Ag2As2S3Te2Se [Cm, no. 8] | PBE | ΔH_f 0.01 eV atom⁻¹